Calculated properties

* orthorhombic InGa$_2$As$_3$ (space group C222$_1$), (110) face, t$_{film}$ = 16.5 Å: DFT (PBEsol) ionization energy 4.7 eV